First-principles data

[r2SCAN+D4] P4S2Se2 [C2/c, #15]: net spin moment = 0.00 μ_B/atom
[LAK] K2NaP [P63/mmc, #194]: net spin moment = 0.00 μ_B/atom
[r2SCAN+rVV10] GeTe3Tl2 [P21/c, #14]: net spin moment = 0.00 μ_B/atom
[DFT (r2SCAN)] Sr2Pt4Si [I-4]: net spin moment = 0.00 μ_B/atom
[DFT (r2SCAN)] WBeB2 [Pnma]: net spin moment = 0.00 μ_B/atom
[DFT (r2SCAN)] CuHS [P213, #198]: net spin moment = 0.00 μ_B/atom
[DFT (r2SCAN)] CuTeTl [Pnma, #62]: net spin moment = 0.00 μ_B/atom
[r2SCAN+U] AlFeLa2O6 [R-3, #148]: net spin moment = 0.00 μ_B/atom
[r2SCAN+rVV10] Cr3Li3Mn2S8 [P-3m1, #164]: net spin moment = 0.56 μ_B/atom
[DFT (r2SCAN)] TlRu2O4(AsO4) [C2]: net spin moment = 0.00 μ_B/atom
[DFT (PBE)] AgO [I41/amd]: net spin moment = 0.00 μ_B/atom
[DFT (PBE)] Sc2Si [Fm-3m]: net spin moment = 0.00 μ_B/atom
[r2SCAN+rVV10] I4KTh [C2/c, #15]: net spin moment = 0.00 μ_B/atom
[r2SCAN+rVV10] Bi2Br9Rb3 [P-3m1, #164]: net spin moment = 0.00 μ_B/atom
[hybrid DFT (HSE06)] NiAs-type MgTe [P63/mmc, #194]: net spin moment = 0.00 μ_B/atom
[r2SCAN+U] CrF2H [I41/amd, #141]: net spin moment = 0.00 μ_B/atom